Simulation summary

Compound; Theory; Remark; Activation energy Q for diffusion parallel to [1-10], incl. any defect formation [eV]; Activation energy Q for diffusion parallel to [11-1], incl. any defect formation [eV]; Activation energy in the easiest direction minus the bulk value [eV]; Ea,gb(min) − Ea,bulk + ΔE_seg [eV]
in-plane diffusion of Ag in the Σ3 (112)/[1-10] symmetric tilt GB of BCC Mo; DFT-PBEsol; the same calculation in r2SCAN missed its lab check; 3.81; 3.67; -0.13; -0.49